Computed values

[r²SCAN+rVV10] OH adsorbed on amorphous InGaZnO4 with 6.9 OH per nm², molecularly adsorbed at 0.86 per nm² (remark: one small patch, and a learned potential made the glass; the surface is metastable, as it has a lower form): shortest bond from adsorbate O to surface Ga = 1.91 Å, largest change in O-H bond length on adsorption = -0.010 Å